{"compound": "a free-standing (100) film of 6 cation layers cut from θ (C2/m) Al2O3", "system": "indexed on a 11.8 × 2.9 × 5.6 Å cell, 2×1 cell, with 1 H2O taken up on each face per 33 Å² cell", "method": "r2SCAN+rVV10", "remark": "this method missed its lab check", "surface energy σ (mean of both faces, relative to the crystal and free H2O at 0 K) [J/m²]": 0.60, "average adsorption energy E_ads per H2O molecule, referenced to the clean slab (negative if favourable) [eV]": -0.804}
{"compound": "free-standing (-111) slab of monoclinic (P21/c) Hf0.5Zr0.5O2 with 5 cation layers", "system": "44 Å² in-plane cell with alternate Hf and Zr layers, 2 O removed and 2 NH substituted at each of the two surfaces", "method": "LDA on r2SCAN+rVV10 geometries", "remark": "not checked against measurements", "surface energy σ (mean of both faces, relative to the crystal and free NH3 and H2O at 0 K) [J/m²]": 1.99, "ΔE vs. bulk m-phase (P21/c) and free NH3 and H2O at 0 K [meV per cation]": 546.4, "E(products) − E(reactants) per O replaced by NH when the bare slab reacts with NH3 and liberates H2O [eV]": 0.891}
{"compound": "TiN", "space_group": "Fm-3m", "system": "(221) surface, unreconstructed, vicinal to N-ended (111), second lowest-energy edge termination in PBEsol at midway chemical potentials, whose least coordinated atom is N with 2 neighbours, with 0.33 more N atoms per period than the crystal and its terraces would have", "method": "r2SCAN+rVV10 on rescaled PBEsol geometries", "remark": "not checked against measurements; a single point with large forces left, so relaxing it would change the energy; may include a rearrangement that the flat terrace's cell can't make", "surface energy σ (chemical potentials midway between the pure elements' limits) [J/m²]": 4.73}
{"compound": "ZrSi2(1 1 0) surface", "space_group": "Cmcm", "system": "outer planes as cut: Zr/Zr/Si/Si at depths of 0.0/0.8/1.3/2.0 Å, axes: 3.7 × 14.8 × 3.7 Å", "method": "rev-vdW-DF2", "remark": "not checked against measurements", "surface energy σ (at mid-range chemical potentials) [J/m²]": 2.88, "surface energy σ (Si-poor limit) [J/m²]": 2.82, "surface energy σ (Si-rich limit) [J/m²]": 2.94}
{"compound": "free-standing (011) slab of monoclinic (P21/c) ZrO2 with 3 cation layers", "system": "uncovered surfaces", "method": "HSE06 on r2SCAN+rVV10 geometries", "remark": "not checked against measurements", "surface energy σ (mean of both faces) [J/m²]": 1.56, "energy above the bulk monoclinic (P21/c) polymorph [meV per cation]": 1232.9, "absolute value of the vacuum-level discontinuity across the film [eV]": 0.70}
{"compound": "a free-standing (101) film of 5 cation layers cut from tetragonal (P42/nmc) HfO2", "system": "indexed on a 3.6 × 3.6 × 5.2 Å cell, with 1 × (3 O replaced by 2 N) on each face per 45 Å² cell", "method": "r2SCAN on r2SCAN+rVV10 geometries", "remark": "not checked against measurements; it may have no barrier to the lower form; only metastable", "surface energy σ (mean of both faces, relative to the crystal and free NH3 and H2O at 0 K) [J/m²]": 3.15, "ΔE vs. bulk m-phase (P21/c) and free NH3 and H2O at 0 K [meV per cation]": 1027.4, "energy of the substituted film plus released H2O minus that of the bare film plus consumed NH3, per 3 O replaced by 2 N [eV]": 5.127, "absolute value of the vacuum-level discontinuity across the film [eV]": 0.00}
{"compound": "self-supporting (112)-cut sheet of tetragonal anatase (I41/amd) TiO2 made up of 6 layers of cations", "system": "1 HF adsorbed on each surface per 29 Å² cell", "method": "LDA on r2SCAN+rVV10 geometries", "remark": "not checked against measurements", "surface energy σ (mean of both faces, relative to the crystal and free HF at 0 K) [J/m²]": 0.09, "average adsorption energy E_ads per HF molecule, referenced to the clean slab (negative if favourable) [eV]": -1.826}
{"compound": "free-standing wz-AlN(0001) (bulk space group P6_3mc, thickness of 4 cation layers)", "system": "2×2 cell, with 1 × (N³⁻ added on the positive face and N³⁻ taken off on the negative face) per 33 Å² cell", "method": "r2SCAN+rVV10", "remark": "not checked against measurements; unsure, as the film's gap is nearly or fully closed in r2SCAN+rVV10", "surface energy σ (mean of both faces) [J/m²]": 3.59, "total energy minus that of bulk wurtzite (B4, P63mc) [meV per cation]": 934.4, "vacuum level on the side the polarization points toward minus that on the opposite side [eV]": -0.03}